formula & space group & theory & result \\
\hline
Fe11Ir4Mn & Pm-3m & r2SCAN & mass per unit volume 11.61 g/cm^3; avg. NN distance rNN 2.543 Å; length of lattice vector a 5.903 Å; average distance between Fe and its 8 nearest neighbours 2.554 Å; average distance between Mn and its 8 nearest neighbours 2.583 Å \\
LaY2Fe4Ni5 & C2 & r2SCAN & mass per unit volume 7.492 g/cm^3; avg. NN distance rNN 2.594 Å; length of lattice vector a 8.637 Å; b-axis lattice constant 5.147 Å; c 8.797 Å; lattice angle β of the conventional cell 109.1 ° \\
ordered InAs0.125P0.25Sb0.625 & Cm & r2SCAN & mass per unit volume 5.421 g/cm^3; avg. NN distance rNN 2.681 Å; length of lattice vector a 14.88 Å; b-axis lattice constant 4.483 Å; c 15.53 Å; lattice angle β of the conventional cell 100.1 ° \\
Cu4Pd8Sc3Y & Immm & r2SCAN & mass per unit volume 8.811 g/cm^3; avg. NN distance rNN 2.731 Å; length of lattice vector a 5.802 Å; b-axis lattice constant 7.433 Å; c 11.62 Å; average distance between Sc and its 12 nearest neighbours 2.800 Å \\
Nb3SSe & Cmcm & r2SCAN+D3(BJ) & mass per unit volume 7.011 g/cm^3; avg. NN distance rNN 2.586 Å; length of lattice vector a 4.739 Å; b-axis lattice constant 16.40 Å; c 4.750 Å; average distance between Se and its 5 nearest neighbours 2.698 Å \\
ordered Sn0.375Ge0.625S0.25Se0.5Te0.25 & I4mm & PBEsol & mass per unit volume 5.753 g/cm^3; avg. NN distance rNN 2.669 Å; length of lattice vector a 5.761 Å; c 23.56 Å; average distance between Sn and its 5 nearest neighbours 2.885 Å; average distance between Ge and its 5 nearest neighbours 2.827 Å \\
Mg4Ru2AlIn & C2/m & r2SCAN & mass per unit volume 4.984 g/cm^3; avg. NN distance rNN 2.656 Å; length of lattice vector a 18.68 Å; b-axis lattice constant 4.434 Å; c 7.813 Å; lattice angle β of the conventional cell 114.7 ° \\
Cs2O4RbTc & I-42m & HSE06 & mass per unit volume 4.380 g/cm^3; avg. NN distance rNN 2.219 Å; length of lattice vector a 6.417 Å; c 9.448 Å; average distance between Cs and its 4 nearest neighbours 2.932 Å; average distance between Rb and its 4 nearest neighbours 2.905 Å \\